Simulation summary

We ran r2SCAN on a W-for-Si substitution in zircon (ZrSiO4) (remark: the spin is unsure) and found that its number of unpaired electrons per defect of charge +2 is 0.0, its number of unpaired electrons per defect of charge +1 is 1, its number of unpaired electrons per defect of charge 0 is 2, its number of unpaired electrons per defect of charge -1 is 3, its number of unpaired electrons per defect of charge -3 is 1 and its number of unpaired electrons per defect of charge -4 is 0.0.
We ran r2SCAN on an Ir-for-Si substitution in Si2CN4 (space group Aea2, No. 41) (remark: the spin is unsure) and found that its number of unpaired electrons per defect of charge +2 is 1, its number of unpaired electrons per defect of charge +1 is 0.0, its number of unpaired electrons per defect of charge 0 is 1, its number of unpaired electrons per defect of charge -1 is 0.0, its number of unpaired electrons per defect of charge -2 is 1 and its number of unpaired electrons per defect of charge -3 is 0.0.